First-principles data

At the r2SCAN level, a substitutional Cl impurity at the Zn site (ClZn) in N₆Zn (space group No. 5) (doped with 25% chlorine) (remark: doubtful: a label or description may not fit the structure that was computed) shows an average distance from the dopant site to its 4 nearest neighbors of 2.351 Å. According to r2SCAN, O substituting for N (next to 1 Ge and 3 Si) in SnGe2Si3N8 (space group R-3m) (1 in 16) (remark: doubtful: the result may have an error that comes from the set-up or the analysis) has an average distance from the dopant site to its 4 nearest neighbors of 1.987 Å. According to PBEsol, Zr substituting for Fe (4-fold site) in Fe3O4 (space group Fd-3m) (16.7% Zr) has an average distance from the dopant site to its 4 nearest neighbors of 1.978 Å. According to r2SCAN, a substitutional Sb impurity at the Te site (SbTe) in chalcopyrite AgInTe₂ (substitution level 1/16) has an average distance from the dopant site to its 4 nearest neighbors of 2.765 Å and a lattice volume change on a per-atom basis of -0.307 %.